DFT results

According to DFT (r2SCAN), FeMg₂BaH₈ (P3̄m1, no. 164) has an electron Fröhlich parameter α_e of 2.22, an electron polaron binding energy of 137 meV, a m*_pol (electron) of 1.2 m_e, a hole polaron coupling constant (Froehlich alpha) of 6.33 and an average LO phonon energy of 60 meV.

At the DFT (r2SCAN) level, Ga4SiO8 (C2/m) shows an electron Fröhlich parameter α_e of 1.46, an electron polaron binding energy of 118 meV, a m*_pol (electron) of 0.42 m_e, a hole polaron coupling constant (Froehlich alpha) of 6.41 and an average LO phonon energy of 80 meV.

At the DFT (r2SCAN) level, Mg₅BaAs₄ (P3̄m1, no. 164) shows an electron Fröhlich parameter α_e of 1.11, an electron polaron binding energy of 31 meV, a m*_pol (electron) of 0.57 m_e, a hole polaron coupling constant (Froehlich alpha) of 0.962, an E_bind of the hole polaron of 26 meV and a m* (hole polaron) of 0.37 m_e.

At the DFT (r2SCAN) level, tetragonal WBaO₄ shows an electron Fröhlich parameter α_e of 5.32, an electron polaron binding energy of 224 meV, a hole polaron coupling constant (Froehlich alpha) of 7.81 and an average LO phonon energy of 39 meV.